First-principles data

* bare Cu2O(111), surface Cu atom (bonded to O, and to Zn of the adsorbate; 1.2 Å below the adsorbate-free surface's top heavy atom) beside reacted ZnEt2 (split into C2H5Zn (on Cu and O) and C2H5O (with O from the slab, with no bond to the surface)), coverage 0.81 per nm²: r²SCAN on r²SCAN+rVV10 geometries (remark: another termination may be more stable; the surface is metastable, as it has a lower form; includes a rearrangement of the slab; other products may be lower) Cu Bader charge (ground state) 0.16 e, QTAIM charge of Cu in the presence of the core hole, including the hole's charge 0.68 e
* bare Cu(111), surface Cu atom (bonded to 9 Cu, and to Zr of the adsorbate; 0.1 Å above the adsorbate-free surface's top heavy atom) beside intact adsorbed Zr(NMe2)4, coverage 0.67 per nm²: r²SCAN on r²SCAN+rVV10 geometries Cu Bader charge (ground state) -0.11 e, QTAIM charge of Cu in the presence of the core hole, including the hole's charge 0.37 e
* baddeleyite-type HfO2, interstitial Cu next to Hf-site In, charge +2, atom: Cu with 4 O at 1.82 to 1.84 Å, 1 In at 2.56 Å and 1 Hf at 2.59 Å, part of the defect: r2SCAN net Bader charge on Cu in the ground state 1.15 e
* Pd2Si (space group P-62m), Cu diffusing by the vacancy mechanism, on the Pd sublattice, in a pair with one Pd vacancy: r2SCAN QTAIM (Bader) net atomic charge of Cu at the saddle point 0.08 e, μ(Cu) at the transition state 0 μ_B, defect relaxation volume in the saddle-point configuration -3.8 Å3, minimum Cu-Si distance at the transition state 2.41 Å, minimum Cu-Pd distance at the transition state 2.69 Å